First-principles data

NH2/NH-terminated β-Si3N4(0001) (6.0 NH2 nm⁻², 6.0 NH nm⁻²), band of the rock of CH3 bonded to N (mixed with the antisymmetric N-C stretch of CH3 bonded to N; the 4th highest in wavenumber of 4 such; one mode per cell) at the reacting site after the step N-H* + SiMe3(NMe2) → N-SiMe2(NMe2)* + CH4, supercell cross-section 1.5 nm² | r2SCAN+rVV10 (remark: the product may have lower forms) | participation of the named motion in the band 75 %